Calculated properties

When the aqueous conversion of [Ni(C2H3O2)(H2O)5]⁺ (octahedral, triplet, ligand bound by 1 carboxyl O) to [Ni(C2H3O2)(H2O)4]⁺ (octahedral, triplet, ligand bound by 2 carboxyl O) (balanced by liquid water; ligand, in any protonation state: acetate) is calculated with r2SCAN-D4/SMD//B3LYP-D4 with no outer waters (remark: not checked against measurements), the standard Gibbs energy change at 25 °C is 6.5 kJ/mol.

We ran PBE0-D3(BJ)/SMD//B3LYP-D4 with no outer waters on the aqueous conversion of [NbOCl2(OH)(H2O)2] (distorted octahedral, singlet) to [NbOCl2(OH)(H2O)] (square pyramidal, singlet) (balanced by liquid water) (remark: not checked against measurements) and found that its standard Gibbs energy change at 25 °C is 14.3 kJ/mol.

We ran ωB97M-V/SMD//B3LYP-D4 with no outer waters on the aqueous conversion of [Sn(C2H3N3)(OH)(H2O)2]⁺ (distorted seesaw, singlet, ligand bound by 1 ring N, protonated at ring N) to [Sn(C2H3N3)(OH)(H2O)]⁺ (trigonal pyramidal, singlet, ligand bound by 1 ring N, protonated at ring N) (balanced by liquid water; ligand, in any protonation state: 1,2,4-triazole) (remark: not checked against measurements) and found that its standard Gibbs energy change at 25 °C is -6.9 kJ/mol.

We ran LC-ωPBE-D3(BJ)/SMD//B3LYP-D4 with no outer waters on the aqueous conversion of [Ga(C4H2O4)(H2O)4]⁺ (octahedral, singlet, ligand bound by 2 carboxyl O) to [Ga(C4H2O4)(H2O)5]⁺ (octahedral, singlet, ligand bound by 1 carboxyl O) (balanced by liquid water; ligand, in any protonation state: maleate) (remark: not checked against measurements) and found that its standard Gibbs energy change at 25 °C is 9.1 kJ/mol.

We ran PBE0-D3(BJ)/SMD//B3LYP-D4 with no outer waters on the aqueous conversion of [RuO(O2)(OH)2(H2O)] (trigonal bipyramidal, triplet, ligand bound by 1 O) to [RuO(HO2)(OH)3] (trigonal bipyramidal, singlet, ligand bound by 1 O, protonated at O) (balanced by liquid water; ligand, in any protonation state: peroxide) (remark: not checked against measurements; a ligand is largely a radical, so the oxidation state is only formal) and found that its standard Gibbs energy change at 25 °C is 2.7 kJ/mol.

When the aqueous conversion of [Ca(C2H6O7P2)(H2O)5] (capped trigonal prismatic, singlet, ligand bound by 2 phosphoryl O, protonated at alcohol O and phosphoryl O ×2) to [Ca(C2H6O7P2)(H2O)4] (octahedral, singlet, ligand bound by 2 phosphoryl O, protonated at alcohol O and phosphoryl O ×2) (balanced by liquid water; ligand, in any protonation state: 1-hydroxyethane-1,1-diphosphonate) is calculated with r2SCAN-D4/SMD//B3LYP-D4 with no outer waters (remark: not checked against measurements), the standard Gibbs energy change at 25 °C is 17.8 kJ/mol.

When the aqueous conversion of [Sn(C6H5N3)(OH)(H2O)2]⁺ (seesaw, singlet, ligand bound by 1 ring N, protonated at ring N) to [Sn(C6H5N3)(OH)(H2O)]⁺ (trigonal pyramidal, singlet, ligand bound by 1 ring N, protonated at ring N) (balanced by liquid water; ligand, in any protonation state: benzotriazole) is calculated with ωB97M-V/SMD//B3LYP-D4 with 12 explicit outer waters and a learned potential's vibrations (remark: not checked against measurements; unsure by about 10 kJ/mol), the standard Gibbs energy change at 25 °C is 9.0 kJ/mol.

We ran r2SCAN-D4/SMD//B3LYP-D4 with no outer waters on the aqueous conversion of [Mg(C2H4O7P2)(H2O)4]²⁻ (octahedral, singlet, ligand bound by 2 phosphoryl O, protonated at alcohol O) to [Mg(C2H4O7P2)(H2O)3]²⁻ (square pyramidal, singlet, ligand bound by 2 phosphoryl O, protonated at alcohol O) (balanced by liquid water; ligand, in any protonation state: 1-hydroxyethane-1,1-diphosphonate) (remark: not checked against measurements) and found that its standard Gibbs energy change at 25 °C is 11.5 kJ/mol.